Simulation summary

1. amorphous indium gallium zinc oxide with an atomic ratio of In:Ga:Zn = 3:1:2, O atom (bonded to 2 In and 2 Zn; 3.49 Å from the defect) at interstitial H (charge +1; as a hydroxyl; nearest metals Zn at 2.3 Å, Zn at 2.5 Å, Zn at 2.8 Å, Ga at 3.1 Å and Zn at 3.1 Å): HSE06 on r²SCAN geometries (remark: such values missed their lab check; a learned potential made the glass) C_Q(¹⁷O) -1.89 MHz
2. amorphous oxide of Ga and Zn in the atomic ratio 1:1, O atom (bonded to 2 Ga and 1 Zn; 2.76 Å from the defect) at an O vacancy with one H 2.8 Å away (charge -1; as H on metal; the missing O was bonded to 2 Ga and 1 Zn; the metals nearest to the vacant site are Ga at 1.5 Å, Zn at 1.9 Å, Ga at 2.1 Å, Zn at 3.3 Å and Ga at 3.4 Å): r2SCAN (remark: such values missed their lab check; a learned potential made the glass; metals trap two of the electrons) C_Q(¹⁷O) 5.04 MHz, asymmetry ηQ of the quadrupole coupling tensor 0.61